Calculated properties

Ba2CaZr3O9 [Amm2]
functional: GGA-PBE
electron effective mass m*: 0.65 m_0

ZrSn2S6 [C2/m], sheet, 1 layer
functional: r²SCAN+D3(BJ)
electron effective mass m*: 0.71 m_0

AlInSc2O6 [Cm]
functional: GGA-PBE
electron effective mass m*: 0.48 m_0

HfSSe [C2/m]
functional: PBE+D3(BJ)
remark: doubtful
electron effective mass m*: 0.43 m_0

YAlO3 [R32]
functional: GGA-PBE
electron effective mass m*: 0.48 m_0

Sc2TaNbO8 [P1]
functional: GGA-PBEsol
electron effective mass m*: 1.39 m_0

Hf2TiS6 [C2/m], sheet, 2 layers
functional: GGA-PBE
electron effective mass m*: 0.51 m_0

Al2AsSb [R3m]
functional: GGA-PBE
electron effective mass m*: 0.10 m_0